DFT results

formula; case; theory; remark; result
the Σ11 (554)/(-1-18)[1-10] asymmetric tilt grain boundary in bcc Mo; -; PBEsol; not checked against measurements; work of separation 4.84 J/m²
junction of two fcc Ir(111) electrodes with 3.5 Si atoms per nm² between them; lower layer first, close-packed directions parallel, aligned electrodes; PBEsol; "the same calculation in r2SCAN missed its lab check; an idealized interface; the parted faces rebuild"; work of separation (at the weakest cut) 4.86 J/m²
the Σ17 (410)[001] symmetric tilt grain boundary in bcc W; -; RPBE; not checked against measurements; work of separation 4.88 J/m²
the Σ75 (7-51)[11-2] symmetric tilt grain boundary in fcc Cu; -; PBEsol; not checked against measurements; work of separation 3.27 J/m²